Calculated properties

When the Zr0.7Nb0.3O2.15–SiGe3 interface is calculated with dielectric-dependent PBE0 (remark: a learned potential made the glass; this method failed its lab check), the calculated band gap of the dielectric is 5.054 eV. When the La0.9Sc0.1O1.09N0.27–4H-SiC interface is calculated with dielectric-dependent PBE0 (remark: a learned potential made the glass), the calculated band gap of the dielectric is 3.479 eV. When the Ga0.6Ca0.4O1.11N0.12–GaN interface is calculated with dielectric-dependent PBE0 (remark: a learned potential made the glass), the calculated band gap of the dielectric is 4.508 eV. When amorphous Y0.9Si0.1O1.55 on GaN is calculated with dielectric-dependent PBE0 (remark: a learned potential made the glass), the calculated band gap of the dielectric is 6.024 eV. We ran dielectric-dependent PBE0 on the Ti0.9Y0.1O1.95–SiGe3 interface (remark: a learned potential made the glass; this method failed its lab check) and found that its calculated band gap of the dielectric is 4.659 eV. When the SrO–Ge interface is calculated with dielectric-dependent PBE0 (remark: a learned potential made the glass; this method failed its lab check), the calculated band gap of the dielectric is 4.125 eV. We ran dielectric-dependent PBE0 on the TiZnO3–4H-SiC interface (remark: a learned potential made the glass) and found that its calculated band gap of the dielectric is 4.879 eV. We ran dielectric-dependent PBE0 on the Nb0.7Ga0.3O2.2–4H-SiC interface (remark: a learned potential made the glass) and found that its calculated band gap of the dielectric is 5.668 eV. We ran dielectric-dependent PBE0 on the Ga0.9Zn0.1O1.45–Si interface (remark: a learned potential made the glass; this method failed its lab check) and found that its calculated band gap of the dielectric is 4.538 eV. We ran dielectric-dependent PBE0 on amorphous Ga0.8Sn0.2O1.6 on GaN (remark: a learned potential made the glass) and found that its calculated band gap of the dielectric is 4.153 eV. We ran dielectric-dependent PBE0 on the Sc2Zn2O5–GaN interface (remark: a learned potential made the glass) and found that its calculated band gap of the dielectric is 4.648 eV. We ran dielectric-dependent PBE0 on amorphous Sc0.6Ti0.4O1.7 on Ge (remark: a learned potential made the glass; this method failed its lab check) and found that its calculated band gap of the dielectric is 5.232 eV.